Calculated properties

When CsCl-type LiPb is calculated with r²SCAN, the states at the Fermi level is 0.32 per eV per atom.
We ran r2SCAN+rVV10 on Sc3Bi2Te [C2/m] and found that its states at the Fermi level is 0.39 per eV per atom.
We ran r2SCAN+rVV10 on CaRhBi3 [Amm2] and found that its states at the Fermi level is 0.49 per eV per atom.
We ran r²SCAN on La12AlGe5 [Immm] and found that its states at the Fermi level is 0.73 per eV per atom.
When VCoGa [P-62m] is calculated with r²SCAN, the states at the Fermi level is 0.40 per eV per atom.
We ran r2SCAN+rVV10 on Sr2LaTe3 [P-3m1] and found that its states at the Fermi level is 0.32 per eV per atom.
We ran r2SCAN+rVV10 on KAgHgBr5 [C2/c] and found that its states at the Fermi level is 0.23 per eV per atom.
We ran r²SCAN on MnAu2Zn8 [Immm] and found that its states at the Fermi level is 0.28 per eV per atom.
When Sc4Bi2AsTe [P2/m] is calculated with r2SCAN+rVV10, the states at the Fermi level is 0.33 per eV per atom.
We ran r²SCAN on SrZnSi2 [Pnma] and found that its states at the Fermi level is 0.13 per eV per atom.
When CaZn2Al2 [P4/nmm] is calculated with r²SCAN, the states at the Fermi level is 0.35 per eV per atom.
We ran r²SCAN on MoNi12Cu3 [P4/mmm] and found that its states at the Fermi level is 0.79 per eV per atom.
When Cu3AgIn [C2/m] is calculated with r²SCAN, the states at the Fermi level is 0.27 per eV per atom.
We ran r²SCAN on ScMgAl2 [Cmcm] and found that its states at the Fermi level is 0.32 per eV per atom.
We ran r²SCAN on CaZn2Sn2 [C2/m] and found that its states at the Fermi level is 0.085 per eV per atom.
When Ta2PtSe2S4 [C2/m] is calculated with r2SCAN+rVV10, the states at the Fermi level is 0.13 per eV per atom.